Computed values

orthorhombic Ca₂ZrO₄ (010) (space group Pbam) (film thickness 19.6 Å) was studied in SCAN+rVV10 (remark: doubtful: it includes the strain energy of another functional's geometry), where its surface energy per unit area equals 1.45 J/m2.
Within HSE12, orthorhombic Rh₃In (100) (space group Pmmn) (film thickness 4.5 Å) (remark: doubtful: it includes the strain energy of another functional's geometry) is found to have a surface energy per unit area of 1.42 J/m2.
Within HSE, tetragonal ordered CoGa₀.₇₅Al₀.₂₅ (110) (space group P4/mmm) (film thickness 6.0 Å) (remark: doubtful: it includes the strain energy of another functional's geometry) is found to have a surface energy per unit area of 1.98 J/m2.
Within GGA-PBEsol, orthorhombic CoPt₃Cu₂ (110) (space group Pmm2) (film thickness 4.3 Å) is found to have a surface energy per unit area of 1.85 J/m2.
Within HSE, rhombohedral Mg₂Cd₂S₃Te (112̄0) (space group R3m) (film thickness 10.5 Å) is found to have a surface energy per unit area of 0.36 J/m2.
tetragonal LaPtPdGa₂ (100) (space group P4/nmm) (film thickness 6.5 Å) was studied in r2SCAN+SOC (remark: doubtful: it includes the strain energy of another functional's geometry), where its surface energy per unit area equals 1.22 J/m2.
The (11-20) surface of Cd3STe2 (space group P3m1) (6.6 Å film) was studied in GGA-PBEsol, where its surface energy per unit area equals 0.28 J/m2.
The (10-10) surface of La3Bi2Se (space group P-3m1) (3.9 Å film) was studied in HSE03 (remark: doubtful: it includes the strain energy of another functional's geometry), where its surface energy per unit area equals 1.14 J/m2.